DFT results

CdMgCa4P2As2 (space group Cm, No. 8), ε_biax = +1% in the (001) plane
functional: DFT-PBEsol
directionally averaged hole effective mass (harmonic mean): 0.346 m_e
elastic strain energy: 1.445 meV atom⁻¹
mean in-plane normal stress in the tension-positive convention: 1.018 GPa

GaIn3Ag4Ba2 (space group P-4m2, No. 115), uniaxial strain ∥ [110]: -0.5%
functional: DFT-PBEsol
volume: 25.2 Å3/atom